Computed values

At the r2SCAN level, WCr2B4 in Immm shows a cell volume per atom of 8.7 Å³ per atom.
According to r2SCAN, orthorhombic Bi2CdGeO6 in No. 60 has a cell volume per atom of 15.0 Å³ per atom.
According to r2SCAN, monoclinic Nb2PdSi2 in No. 12 has a cell volume per atom of 15.4 Å³ per atom.
At the r2SCAN level, orthorhombic PdCrO4 in No. 65 shows a cell volume per atom of 10.0 Å³ per atom.
At the r²SCAN+U level, orthorhombic Cs2CeInBr6 in No. 59 shows a cell volume per atom of 44.8 Å³ per atom.
At the r2SCAN level, tetragonal YbRuIrGe2 in No. 119 shows a cell volume per atom of 17.6 Å³ per atom.
According to r2SCAN, monoclinic Sc3Zr2NbN6 in No. 12 has a cell volume per atom of 11.4 Å³ per atom.
According to r2SCAN, monoclinic Ce6BO6N3 in No. 4 has a cell volume per atom of 14.8 Å³ per atom.
According to r2SCAN, orthorhombic Ti6Pd5Au in No. 65 has a cell volume per atom of 15.7 Å³ per atom.
At the r²SCAN+rVV10 level, Li3USn2Te6 in C2/m shows a cell volume per atom of 28.9 Å³ per atom.
At the r2SCAN level, rhombohedral YAu4Sn2 in No. 166 shows a cell volume per atom of 22.1 Å³ per atom.
According to r2SCAN, hexagonal Mg14ZnSb in No. 187 has a cell volume per atom of 21.9 Å³ per atom.
At the r2SCAN level, MgNiPdAl in F-43m shows a cell volume per atom of 13.8 Å³ per atom.
At the r2SCAN level, K8Au6O in R-3 shows a cell volume per atom of 33.4 Å³ per atom.
At the r2SCAN level, ZrCu2Ga3 in Cmmm shows a cell volume per atom of 15.2 Å³ per atom.
At the r2SCAN level, orthorhombic CaMg14Al in No. 38 shows a cell volume per atom of 23.1 Å³ per atom.
At the r2SCAN level, orthorhombic Y6Rh2Au in No. 71 shows a cell volume per atom of 25.3 Å³ per atom.
At the r2SCAN level, rhombohedral MgAgAu4Zn2 in No. 166 shows a cell volume per atom of 16.5 Å³ per atom.
At the r2SCAN level, orthorhombic CsPbPdF6 in No. 74 shows a cell volume per atom of 18.8 Å³ per atom.
According to r2SCAN, monoclinic La3Co2In3 in No. 12 has a cell volume per atom of 24.4 Å³ per atom.
At the r2SCAN level, monoclinic MgZnAl3 in No. 11 shows a cell volume per atom of 17.5 Å³ per atom.
According to r2SCAN, monoclinic Cs2TaClF6 in No. 12 has a cell volume per atom of 22.7 Å³ per atom.
At the r2SCAN level, tetragonal V2CrNi9 in No. 123 shows a cell volume per atom of 11.0 Å³ per atom.
According to r²SCAN+U+rVV10, monoclinic Tl3Co2Cl8 in No. 12 has a cell volume per atom of 27.6 Å³ per atom.